With r²SCAN+rVV10, we obtain for a random solid solution of Ti<sub>0.267</sub>Hg<sub>0.733</sub>Se (space group F-43m) (remark: The cell didn't keep the structure that is given, since its atoms moved up to 1.5 Å from their sites, so its values are those of a distorted form) an E<sub>form</sub> of -0.4 eV per atom.
Calculations on HfTiCu<sub>2</sub>Sn<sub>4</sub> (space group P4mm) with r2SCAN yield an E<sub>form</sub> of -0.2 eV per atom.
Calculations on Sc<sub>2</sub>SbTe (space group P6<sub>3</sub>/mmc) with r²SCAN+rVV10 yield an E<sub>form</sub> of -1.3 eV per atom.
With r2SCAN, we obtain for a random solid solution of Cu<sub>2</sub>Hg<sub>0.75</sub>Co<sub>0.25</sub>SnS<sub>4</sub> (space group I-42m) an E<sub>form</sub> of -0.4 eV per atom.